We ran r²SCAN on the O_i–S_O center in α-quartz SiO2 (most stable geometry for each charge state) (remark: not checked against measurements) and found that its E(+/0) - E_VBM is 1.58 eV, its pressure derivative of the (+1/0) level position above the valence-band maximum is 31 meV/GPa and its pressure coefficient of the depth of the (+1/0) charge transition level below the conduction band edge is 62 meV/GPa.

When the Si-for-Al substitution at a threefold Al bonded to three N, close to the interface between Si3N4 and the polar faces of Al0.25Ga0.75N (interface 1: metal-face Al0.25Ga0.75N(0001)/Si3N4, 0.7 Å into Al0.25Ga0.75N) is calculated with HISS (remark: one site in one model; shallow levels aren't counted; the defect moves or rebonds away from this site), the stable charge state at the VBM of Al0.25Ga0.75N is 2 e and the most stable defect charge when the Fermi energy is at the bottom of the Al0.25Ga0.75N conduction band is 0.00 e.

When Cu_Sn in rutile SnO2 (net spin moment: 3 μB for charge 0, 2 μB for charge -1) is calculated with HISS + one-dimensional multiphonon theory with HSE06 coupling (remark: the spin is unsure; from an extrapolated curve; other routes probably dominate; such values missed their lab check badly, and real capture can be far faster), the direct NMP electron capture cross section, 300 K, charge state 0 is 6.1e-24 cm².

We ran rev-vdW-DF2 on WF6 adsorbed on the I-precovered (4.8 nm⁻²), Si-terminated (112) surface of tetragonal WSi2 (lateral cell area: 1.24 nm²) and found that its longest W–F bond in the adsorbed species is 1.86 Å.

We ran r²SCAN on interstitial H in amorphous In-Sn oxide (In:Sn = 9:1) (mean over sites, Fermi level at the conduction band minimum, against ½H2) (remark: a learned potential made the glass; not checked against measurements) and found that its energy required to form the defect in charge state +1 is -1.37 eV and its formation energy E_f of the -1 charge state (-1 state restricted to the hydride) is 1.85 eV.

When a surface Ru atom (bonded to 9 Ru, and to Cl of the adsorbate; 1.2 Å below the adsorbate-free surface's top heavy atom) beside intact adsorbed GaCl3 on Ru(0001), with a quarter layer of O in hcp hollows (2×2) (coverage 0.99 per nm²) is calculated with r2SCAN on r2SCAN+rVV10 geometries (remark: at best metastable, as a reacted form is lower), the ground-state Bader charge of Ru is 0.10 e and the Bader charge on Ru in the core-hole state, including the charge of the hole is -0.19 e.

We ran rev-vdW-DF2 on adsorbed CH3CH2CH2 on ZrSi2(021) (axes c < a < b) with Si termination and found that its shortest C–Si bond length between adsorbate and surface is 1.94 Å, its shortest C–Zr bond length between adsorbate and surface is 2.82 Å, its shortest H–Zr bond length between adsorbate and surface is 2.23 Å and its C-C bond length of the adsorbed species is 1.53 Å.

When the gas-phase ligand exchange NbH3Cp2 + AlH3 → NbH4Cp + AlH2Cp is calculated with ωB97M-V//ωB97X-D3(BJ) (remark: not checked against measurements), the ΔH_r(T = 298 K) is 221.1 kJ mol⁻¹, the ΔG of reaction at 100 °C and 1 bar is 193.6 kJ mol⁻¹, the ΔG of reaction at 200 °C and 1 bar is 186.2 kJ mol⁻¹, the ΔG of reaction at 300 °C and 1 bar is 178.8 kJ mol⁻¹ and the ΔG of reaction at 400 °C and 1 bar is 171.3 kJ mol⁻¹.

When wurtzite AlN with Ga on 8.33% of the cation sites and Lu on 8.33% of the cation sites (stress-free, one quasi-random Al40Ga4Lu4N48 cell, uniform polarization reversal through the layered hexagonal structure) is calculated with r²SCAN (remark: the same calculation in r2SCAN+rVV10 missed its lab check; real films switch at far lower fields), the E_c,int from the path's maximum slope, forward direction is 31.8 MV/cm and the intrinsic coercive field from max. dE/dP along the path, backward switching is 31.3 MV/cm.

When the band of the Ga-O stretch of OH bonded to Ga and Mo (one mode per cell) at the reacting site before the step O-MoO2Cl* + H2O → O-MoO2(OH)* + HCl (earlier: MoO2Cl2 binds at O-H and loses Cl as HCl) on amorphous InGaZnO4 with a surface OH density of 6.9 nm⁻² (A_cell = 1.2 nm²) is calculated with GGA-PBEsol (remark: one small patch, and a learned potential made the glass), the average length of the bonds undergoing the stretching vibration is 1.856 Å.

When the reactant complex of the gas-phase oxidative addition Ru(CH2CHCH2)2 + N2H4 → Ru(CH2CHCH2)2(NH2)2 (singlet) is calculated with ωB97X-D3(BJ), the entropy minus the summed entropies of the isolated reactants, all at 1 bar and 298 K is -169.4 J/(mol K) and the Hirshfeld charge of the first reactant fragment is -0.17 e.

When a Zn atom (bonded to 4 O; 3.89 Å from the defect) at interstitial H (charge +1; as a hydroxyl; nearest metals Zn at 2.4 Å, Zn at 2.5 Å, Ga at 2.6 Å, Zn at 2.7 Å and Ga at 3.4 Å) in a-GaZnO (Ga:Zn = 1:2) is calculated with r²SCAN (remark: not checked against measurements; a learned potential made the glass; includes a lasting rearrangement of the glass; without the cell's charged background, about 0.2 eV higher per unit of positive charge; with the core hole its sign may differ), the initial-state Zn 1s core-level binding energy shift relative to the Zn average in the defect-free film is 0.47 eV and the ΔE_B(Zn 1s, initial state) with respect to the same site in the defect-free cell is 0.00 eV.

When the band of the C-C stretch of CH3 bonded to C (mixed with the N-C stretch of CH3 bonded to N; the 2nd highest in wavenumber of 3 such; 2 modes per cell) at the reacting site after the step Hf(NEtMe)4 → Hf(NEtMe)3* + NEtMe* on bare (0001)-oriented β-Si3N4 surface (A_cell = 1.5 nm²) is calculated with GGA-PBEsol (remark: the product may have lower forms), the average length of the bonds undergoing the stretching vibration is 1.518 Å.

When an O atom (neighbours In at 2.12 Å (which has 5 O), In at 2.12 Å (4 O), In at 2.16 Å (5 O); 2.52 Å from the defect) at an O vacancy holding one H (charge +1; as H on metal; the missing O was bonded to 4 In; nearest metals In at 2.1 Å, In at 2.1 Å, In at 2.5 Å, In at 2.9 Å and Zn at 3.7 Å) in a-InGaZnO (In:Ga:Zn = 10:1:1) is calculated with HSE06 ΔSCF on r2SCAN geometries (remark: not checked against measurements; a learned potential made the glass; without the cell's charged background, about 0.2 eV higher per unit of positive charge), the ΔBE(O 1s) relative to the O mean in the defect-free film is 0.19 eV.

We ran TASK on a Ga vacancy near the Al2O3/GaN(0001) interface (d = 3.4 Å into GaN, interface 1: Ga-polar GaN(0001)/Al2O3) (remark: one site in one model; one charge is only metastable; the defect moves or rebonds away from this site; includes a wider rearrangement of the stack; the same calculation in HSE06 missed its lab check) and found that its (+4/+3) charge transition level above the VBM of GaN is -0.14 eV.

We ran r2SCAN on HSE06 geometries on Mg_B in zinc blende BN (charge +1, spin 1, about C3v symmetry, nucleus: B with 4 N at 1.53 to 1.57 Å, 1.53 Å from the atom with the most spin, mean of 6 alike) (remark: probably depends on the cell's size; in a test radical the isotropic part was over 25% off the all-electron value) and found that its a_iso(¹¹B) is -6.38 MHz and its dipolar hyperfine coupling T of ¹¹B (A∥ = a_iso + 2T) is 0.56 MHz.